Simulation summary

Sr4GeSi (space group R-3m), (0001) slab by the study of adsorption in HSE06+D4 (starting from r²SCAN's structures) -> ΔE_ads of S (HSE06-D4) -2.17 eV
TlIn7P8 (space group P-42m), (110) slab by the study of adsorption in HSE06+D4 (starting from r²SCAN+rVV10's structures) -> ΔE_ads of S (HSE06-D4) -0.36 eV
copper(I) arsenide (Cu3As) (space group I4/mmm), (112) slab by the study of adsorption in HSE06+D4 (starting from r²SCAN's structures) -> ΔE_ads of S (HSE06-D4) -1.16 eV
Pd4Pb (space group R-3m), (0001) slab by the study of adsorption in HSE06+D4 (starting from r²SCAN's structures) -> ΔE_ads of S (HSE06-D4) -1.23 eV
Bi10Cu11Sb2S23 (space group Pm), (001) slab by the study of adsorption in HSE06+D4 (starting from r²SCAN's structures) -> ΔE_ads of S (HSE06-D4) -0.43 eV, E_ads(H) − E_ads(S) (HSE06+D4) 0.30 eV
IrPd11Au4Sn12Sb4 (space group Cm), (100) slab by the study of adsorption in HSE06+D4 (starting from r²SCAN's structures) (remark: on one of two sides that nearly tie) -> ΔE_ads of S (HSE06-D4) -0.62 eV, E_ads(H) − E_ads(S) (HSE06+D4) 0.14 eV
tricopper germanide (Cu3Ge) (space group P63/mmc), (10-10) slab by the study of adsorption in HSE06+D4 (starting from r²SCAN's structures) -> ΔE_ads of S (HSE06-D4) -1.10 eV